| crystal | space group | functional | remark | surface energy γ [J/m²] |
|---|---|---|---|---|
| monoclinic Ag2PdO3 (100) surface | Cm | r2SCAN | may be polar | 0.78 |
| cubic ScMn4Co8Ga3 (210) surface | Pm-3m | r2SCAN | - | 2.00 |